[rev-vdW-DF2] MoO(OH)Cl2* → MoOCl2* + OH* on Mo(110) (remark: the saddle has no imaginary mode on a rigid slab; further bonds break past the saddle): Mo-O distance in the transition state (breaking bond) = 3.12 Å, net Bader charge on the adsorbate in the transition state = -1.95 e, zero-point correction to the forward barrier = -0.02 eV
[rev-vdW-DF2] the reaction MoO2(NH2)* → MoO(NH2)* + O* on Mo/N-terminated β-Mo2N(001): Mo-O distance in the transition state (breaking bond) = 3.22 Å, magnitude of the transition state's imaginary frequency (rigid slab) = 51 cm-1, net Bader charge on the adsorbate in the transition state = -1.45 e, zero-point correction to the forward barrier = -0.04 eV